We ran SevenNet-l3i5 (machine-learned potential) on magnesium telluride (space group I4/m) and found that its shear modulus (Hill average) is 9.37 GPa, its Young's modulus (Hill average) is 25.58 GPa, its elastic constant C11 is 47.65 GPa, its elastic constant C12 is 22.87 GPa, its elastic constant C13 is 18.52 GPa and its elastic constant C33 is 71.26 GPa.
When FeCu<sub>3</sub>Ni<sub>3</sub> (space group I4mm) is calculated with EAM (force field), the shear modulus (Hill average) is 63.23 GPa, the Young's modulus (Hill average) is 165.3 GPa, the elastic constant C11 is 256.7 GPa, the elastic constant C12 is 53.73 GPa, the elastic constant C13 is 120.9 GPa and the elastic constant C33 is 182.1 GPa.
When Pd5Au (space group P4/mmm) is calculated with PET-OMat-S (machine-learned potential), the shear modulus (Hill average) is 36.15 GPa, the Young's modulus (Hill average) is 100.7 GPa, the elastic constant C11 is 223.3 GPa, the elastic constant C12 is 101.6 GPa, the elastic constant C13 is 145.5 GPa and the elastic constant C33 is 177.1 GPa.
We ran PET-OMAD-S (machine-learned potential) on TaNbAl6 (space group Cmmm) and found that its shear modulus (Hill average) is 86.24 GPa, its Young's modulus (Hill average) is 209.0 GPa, its highest zone-centre vibration of the computed cell is 378.4 cm⁻¹, its energy relative to the P4/mmm order is -0.516 meV/atom, its Poisson's ratio (Hill average) is 0.212 and its longitudinal speed of sound in a polycrystal is 6.381 km/s.
We ran PET-MAD-S 1.6 (machine-learned potential) on Ca<sub>4</sub>RhGa<sub>3</sub> (space group Pmm2) and found that its shear modulus (Hill average) is 24.15 GPa, its Young's modulus (Hill average) is 60.06 GPa, its Poisson's ratio (Hill average) is 0.243, its longitudinal speed of sound in a polycrystal is 4.304 km/s, its transverse speed of sound in a polycrystal is 2.507 km/s and its elastic Debye temperature is 281.2 K.
When Cd<sub>4</sub>Mg<sub>3</sub>S<sub>2</sub>Se<sub>5</sub> (space group R3m) is calculated with PET-OMat-S (machine-learned potential), the shear modulus (Hill average) is 33.64 GPa, the Young's modulus (Hill average) is 85.84 GPa, the elastic constant C11 is 109.5 GPa, the elastic constant C12 is 41.43 GPa, the elastic constant C13 is 40.67 GPa and the elastic constant C33 is 109.8 GPa.
When In5Ga2As2Sb5 (space group R3m) is calculated with PET-OMat-S (machine-learned potential), the shear modulus (Hill average) is 20.60 GPa, the Young's modulus (Hill average) is 52.87 GPa, the elastic constant C11 is 71.93 GPa, the elastic constant C12 is 27.07 GPa, the elastic constant C13 is 22.05 GPa and the elastic constant C33 is 79.60 GPa.
When La2CoIn8 (space group P4/mmm) is calculated with PET-OMat-S (machine-learned potential), the shear modulus (Hill average) is 30.64 GPa, the Young's modulus (Hill average) is 77.82 GPa, the elastic constant C11 is 97.38 GPa, the elastic constant C12 is 32.77 GPa, the elastic constant C13 is 37.98 GPa and the elastic constant C33 is 94.90 GPa.